compound, system, method, remark, result
"hydroxylated α-Al2O3(0001), with 15.3 bridging OH per nm²", "surface O atom (bonded to 2 Al, and to Si of the adsorbate; level with the adsorbate-free surface's top heavy atom; one of 2 alike) beside the adsorbed product of the step O-H* + O-SiHCl2* → (O)2SiHCl* + HCl (earlier: SiHCl3 binds at O-H and loses Cl as HCl), coverage 0.73 per nm²", PBEsol ΔSCF on r²SCAN+rVV10 geometries, "its lab check passed, but had no case like this; the product may have lower forms", "core-level O 1s binding energy (from the vacuum level of the adsorbate-free surface, calibrated to one measured line) 535.19 eV; core-level O 1s binding-energy shift (relative to the substrate's own line) 0.84 eV"
bare InP(110), "O atom (bonded to P and In of the surface) of reacted RuO4 (split into O3Ru (on In and P) and O (on In and P)), coverage 0.68 per nm²", r²SCAN ΔSCF on r²SCAN+rVV10 geometries, "its lab check passed, but had no case like this; other products may be lower", "core-level O 1s binding energy (from the vacuum level of the adsorbate-free surface, calibrated to one measured line) 536.24 eV"